ZrO2:(Nb,N) in the polar Pca2₁ phase, 6.25% cation-site Nb and 3.12% anion-site N, cell relaxed to zero stress, single Zr30Nb2O62N2 SQS, all units switched together via the tetragonal structure by PBEsol (remark: the same calculation in r2SCAN+rVV10 missed its lab check; real films switch at far lower fields) -> intrinsic coercive field from the maximum slope of the switching path, forward 9.0 MV/cm, intrinsic coercive field from the maximum slope of the switching path, backward 10.4 MV/cm
amorphous-phase Ga2O3, O atom (neighbours Ga at 1.90 Å (which has 4 O), Ga at 1.93 Å (4 O), Ga at 1.96 Å (5 O); 2.3 Å from the defect) at an O vacancy holding one H (charge +1; as H on metal; the missing O was bonded to 3 Ga; nearest metals Ga at 1.9 Å, Ga at 1.9 Å, Ga at 2.2 Å, Ga at 3.2 Å and Ga at 3.4 Å) by LAK ΔSCF on r2SCAN geometries (remark: not checked against measurements; a learned potential made the glass; without the cell's charged background, about 0.2 eV higher per unit of positive charge) -> O 1s core-level shift (CLS) from the mean O binding energy in the pristine film 0.43 eV
CuAu-I ordered InGaAs2 [P-4m2], Ca migration by the interstitial mechanism, an ordered alloy, path: the lowest for long-range travel within one plane, charge +2 by HSE06 (remark: not checked against measurements) -> migration barrier 1.24 eV
monoclinic hafnium dioxide [No. 14], defect pair of lutetium incorporated on the hafnium sublattice and fluorine incorporated on the oxygen sublattice, charge -1, spin 1/2, on the O site with 3 Hf at a mean 2.08 Å, about C1 symmetry, nucleus: Hf with 7 O at 2.05 to 2.24 Å, 3.38 Å from the atom with the most spin by PBEsol on HSE06 geometries -> net unpaired spin inside the atomic Voronoi polyhedron 0.038 electrons
wurtzite zinc(II) oxide [No. 186], cerium incorporated on the zinc sublattice, direction-averaged, defect charge +2, carrier-phonon scattering not included by r2SCAN + T-matrix and Boltzmann transport (remark: this method missed its lab check on dopants that give free carriers; the defect's scattering is probably a little low) -> defect density required to reduce the lattice thermal conductivity by 10% at room temperature 4.5e+18 cm⁻³, defect density required to reduce the lattice thermal conductivity by 50% at room temperature 8.3e+19 cm⁻³
germanium-I, defect pair of a substitutional nitrogen impurity and a substitutional carbon impurity, at the measured lattice, charge 0, spin 1/2, about C3v symmetry, nucleus: N with 3 Ge at 1.94 to 1.95 Å, part of the defect, 3.61 Å from the atom with the most spin by HSE06 -> ¹⁴N A-tensor eigenvalue of smallest magnitude 3.60 MHz, ¹⁴N principal hyperfine coupling constant (middle by magnitude) 3.60 MHz, largest-magnitude principal component of the nitrogen-14 hyperfine interaction 4.53 MHz, core contribution to A_iso(¹⁴N) -0.18 MHz
GaP (gallium(III) phosphide) [No. 216], P PKA, primary knock-on atom with 4 bonds to Ga, given 39.1 eV of kinetic energy along [0.32 -0.48 1], 26° from head-on with a bonded neighbor, aimed 1.0 Å wide of the Ga atom 2.1 Å ahead, one 144-atom simulation at 0 K by r2SCAN molecular dynamics (remark: may be off, as a trajectory didn't conserve energy well) -> recoil atom displacement after 3.63 fs 0.56 Å, recoil atom displacement after 5.15 fs 0.78 Å, recoil atom displacement after 7.63 fs 1.11 Å, recoil atom displacement after 11.66 fs 1.51 Å, recoil atom displacement after 17.68 fs 2.05 Å, recoil atom displacement after 25.81 fs 2.82 Å
product complex of the gas-phase protolysis InCp + PH3 → In(PH2) + CpH, 2S+1 = 1 by PW6B95-D3(BJ)//ωB97X-D3(BJ) (remark: not checked against measurements) -> enthalpy minus the summed enthalpies of the isolated reactants, all at 298 K 70.0 kJ/mol
Ir(100): C2H4* → 2 CH2* by r2SCAN+rVV10//rev-vdW-DF2 (remark: not checked against measurements) -> reaction energy E_rxn, non-interacting separate adsorbates -0.10 eV
zinc blende indium(III) phosphide [No. 216], antisite indium on the phosphorus sublattice, charge +2, spin 1, about C3v symmetry, nucleus: In with 4 P at 2.54 to 2.57 Å, 6.49 Å from the atom with the most spin, mean of 6 alike by DD-PBE0 on HSE06 geometries (remark: the ground state is unsure) -> net unpaired spin inside the atomic Voronoi polyhedron 0.013 electrons
amorphous InGaO_x (In/Ga = 1/2), In atom (with a share of the trapped electrons; neighbours O at 2.19, 2.20 and 2.46 Å; nearest metal In at 3.01 Å; 2.85 Å from the defect) at interstitial H (charge -1; as a hydroxyl; nearest metals Ga at 2.5 Å, Ga at 2.6 Å, In at 2.9 Å, In at 3.1 Å and Ga at 3.3 Å) by r2SCAN (remark: not checked against measurements; a learned potential made the glass; it may ionize in a larger cell; metals trap two of the electrons, and in HSE06 such forms are almost never as stable as charge +1; without the cell's charged background, about 0.2 eV higher per unit of positive charge; with the core hole its sign may differ) -> In 1s BE shift (initial state only) vs. mean In BE of the defect-free film 0.16 eV, initial-state In 1s core-level binding energy shift relative to the same atom in the defect-free structure -0.30 eV
AlP (aluminium phosphide) [No. 216], under (111)[11-2] shear, all other stress components relaxed by r2SCAN -> Al-P bond length (most elongated bond of this type) under a shear strain of 0% 2.370 Å, Al-P bond length (most elongated bond of this type) under a shear strain of 1.4% 2.370 Å, Al-P bond length (most elongated bond of this type) under a shear strain of 3.5% 2.371 Å, Al-P bond length (most elongated bond of this type) under a shear strain of 7% 2.374 Å, Al-P bond length (most elongated bond of this type) under a shear strain of 10.5% 2.378 Å, Al-P bond length (most elongated bond of this type) under a shear strain of 14% 2.383 Å
SiFI2* → SiFI* + I* step on ZrSi2(021) with Si termination and axes c < a < b by optB88-vdW//rev-vdW-DF2 (remark: the same calculation in rev-vdW-DF2 missed its lab check) -> Ea from the adsorbed reactant 0.25 eV
F-covered bixbyite Y2O3(111) with 3.1 F atoms per nm², reaction Y* + F* + SiI4(g) → YI* + SiFI3(g) at a top Y atom (originally bonded to 3 O and 3 F), 1.94 nm² supercell by r2SCAN+rVV10 (remark: not checked against measurements; a state may be metastable) -> energy of reaction for ligand uptake -0.50 eV
Ruddlesden-Popper phase Sr4Ti3O10 with 4 Ba substituted for Sr in a cell of 2 formula units, lowest arrangement found, stress-free, space group Fmm2, the ideal Ruddlesden-Popper cell's axes a ≤ b by r2SCAN+rVV10 (remark: not checked against measurements) -> unit-cell dimension a 3.956 Å, b 3.956 Å, lattice parameter c 28.403 Å, unit-cell volume per formula unit (V/Z) 222.23 Å^3, mean octahedron–anion–octahedron bond angle 177.1 degrees
one Rh-for-Al substitution 1.1 Å deep in Al3Ti(110) with Al termination by rev-vdW-DF2 (remark: this method missed its lab check on pure metals) -> E_f(Rh_Al) with respect to solid Rh and Al -0.34 eV, segregation energy relative to the equivalent site 4.0 Å below the surface (negative if this site is favored) -0.76 eV
AlTa2C [No. 194], F at a vacancy trap on the Ta sublattice, F coordination: 3 Al + 1 Ta by RPBE on rescaled r2SCAN geometries (remark: not checked against measurements) -> interstitial F–vacancy binding energy without zero-point correction (positive = attractive) 0.93 eV, Eb(F–vacancy) for interstitial F (positive = bound, incl. r²SCAN ZPE) 0.92 eV
CH3OH* decomposition to CH2OH* and H* on the (211) face of rhodium carrying 1.7 acetylacetonate groups per square nanometer, 1.78 nm² cell, acac: acetylacetonate by RPBE//rev-vdW-DF2 (remark: not checked against measurements) -> reaction energy E_rxn, non-interacting separate adsorbates 0.15 eV
SiH3N(CH3)2* → N(CH3)2* + SiH3* on the (100) face of CoSi, Co/Si-terminated, with 1.3 iPr-amd nm⁻² preadsorbed, 1.56 nm² cell, iPr-amd: N,N'-diisopropylacetamidinate by optB88-vdW//rev-vdW-DF2 (remark: the same calculation in rev-vdW-DF2 missed its lab check on clean surfaces' barriers; it may split as it lands; the program warned about an electronic state; only an estimate, as no saddle converged) -> Ea from the adsorbed reactant 1.19 eV
the aqueous cleavage of the Si-O bond of Si(OSiH3)2F-OSiH3 (a cluster model of SiO2) by acid hydrolysis with H3O⁺, 3 further explicit waters, etchant at 1 mol/L, associative path by ωB97M-V/C-PCM//B3LYP-D4 (remark: this method missed its lab check; probably too high, as the hydronium must stay beside the bond) -> Gibbs energy change from the separated reactants to the first intermediate (adduct) at 25 °C 85.9 kJ/mol, ΔG(TS2, 2 H transfers) vs. separated reactants at 25 °C 106.9 kJ/mol, G_rel of intermediate 2 (adduct, 25 °C, reference: reactants at infinite separation) 90.6 kJ/mol, relative Gibbs energy of intermediate 3 (adduct, 25 °C, separated reactants = 0) 93.1 kJ/mol
Co(iPr-amd)2 adsorbed on Si-terminated CoSi2(111) precovered with 0.7 iPr-amd per nm², 1.49 nm² cell, iPr-amd: N,N'-diisopropylacetamidinate by rev-vdW-DF2 -> shortest cobalt-cobalt bond from adsorbate to surface 2.34 Å, d_min(Co–Si), adsorbate Co to surface Si 2.42 Å, d_min(N–Si), adsorbate N to surface Si 1.83 Å, d_max(C-C) within the adsorbate 1.54 Å, longest carbon-nitrogen bond length in the adsorbate 1.51 Å, longest cobalt-nitrogen bond length in the adsorbate 2.11 Å
rock salt magnesia, defect pair of nitrogen incorporated on the oxygen sublattice and lithium incorporated on the magnesium sublattice, charge +1, spin 1/2, about C1 symmetry, nucleus: O with 5 Mg at 2.02 to 2.07 Å and 1 Li at 2.22 Å, 2.74 Å from the atom with the most spin by r2SCAN on HSE06 geometries (remark: this charge is never the stable one; in a test radical the isotropic part was over 25% off the all-electron value) -> isotropic ¹⁷O HFCC -3.70 MHz, anisotropic ¹⁷O hyperfine coupling constant b (A∥ = a + 2b) -3.98 MHz
the reaction SiBrCl* → SiBr* + Cl* on Mo/Si-terminated tetragonal MoSi2(110) by r2SCAN+rVV10//rev-vdW-DF2 (remark: not checked against measurements) -> reaction energy E_rxn, non-interacting separate adsorbates -0.15 eV
W(110) (clean surface), O atom (bonded to C) of intact adsorbed tricarbonyl(1,3-cyclohexadiene)ruthenium, θ = 0.88 nm⁻² by RPBE ΔSCF on r2SCAN+rVV10 geometries (remark: its lab check passed, but had no case like this; partly dissociated, with a bond stretched by over 18%; a charge-transfer final state, so the main line may lie higher) -> BE(O 1s) relative to the Fermi edge with single-line experimental calibration 532.47 eV